Computed values

crystal & space group & case & functional & result \\
\hline
Ba$_{2}$Cu$_{2}$PAs & No. 187 & biaxial ε$_{∥}$ = +1.5%, (10-10) plane & r²SCAN & density of states within about 0.2 eV of the Fermi energy 0.113 states/eV per atom; strain energy E$_{s}$ 3.910 meV/atom; mean biaxial stress (tension positive) 1.752 GPa \\
Zn$_{5}$HgSe$_{3}$Te$_{3}$ & No. 156 & - & SevenNet-l3i5 (machine-learned potential) & bulk modulus K 46 GPa \\